At the DFT-LDA level, TeSe (P212121, orthorhombic) (remark: doubtful) shows a DOS near EF (about ±0.4 eV) of 0.405 states/eV per atom. At the vdW-DF-C09 level, a Mo_Hf center in dihafnium sulfide (P63/mmc, hexagonal) (1/16 substitution) shows a DOS near EF (about ±0.4 eV) of 0.572 states/eV per atom. According to DFT-LDA, Sc4BiSe3 (I4/mmm, tetragonal) has a DOS near EF (about ±0.4 eV) of 0.616 states/eV per atom. At the r²SCAN level, a Ga_Si center (5-fold site) in LaRhSi3 (I4mm, tetragonal) (16.7% Ga doping) shows a DOS near EF (about ±0.4 eV) of 0.307 states/eV per atom. At the r²SCAN level, a Cu_Li center in LiIrSn4 (Fmmm, orthorhombic) (1/4 substitution) shows a DOS near EF (about ±0.4 eV) of 0.212 states/eV per atom. At the rMS-RPBEl level, Fe8NiGa3 (C2) (far pair) shows a DOS near EF (about ±0.4 eV) of 0.622 states/eV per atom, a spin polarisation near the Fermi level of -37.79 %, a total spin moment ms of the cell of 38.6 μB and a maximum atom-resolved spin moment of 2.489 μB. According to GGA-PBEsol, ZrTiSi (P31m) has a DOS near EF (about ±0.4 eV) of 0.790 states/eV per atom. At the v2-sregTM level, a Se_O center (next to 1 Sn) in Sr4MnSnO8 (P4/mmm, tetragonal) (1/16 substitution) (remark: not the ground state) shows a DOS near EF (about ±0.4 eV) of 0.228 states/eV per atom, a spin polarisation near the Fermi level of 36.78 %, a total spin moment ms of the cell of 6.032 μB and a maximum atom-resolved spin moment of 2.661 μB. According to r²SCAN, Zr2ZnN (R-3m, rhombohedral) has a DOS near EF (about ±0.4 eV) of 0.438 states/eV per atom. According to PBEsol+U, a neutral O interstitial in Co2HfCSi (Cmcm) (30-atom cell) has a DOS near EF (about ±0.4 eV) of 0.635 states/eV per atom. According to BEEF-vdW, a Be_Cr center in α-TiCr2 (1/16 substitution) has a DOS near EF (about ±0.4 eV) of 0.876 states/eV per atom. According to r²SCAN, Ru substituting for V in α-Sr2VO4 (I4/mmm) (1 in 5) (remark: doubtful) has a DOS near EF (about ±0.4 eV) of 0.218 states/eV per atom, a spin polarisation near the Fermi level of 93.29 %, a total spin moment ms of the cell of 2 μB and a maximum atom-resolved spin moment of 0.631 μB.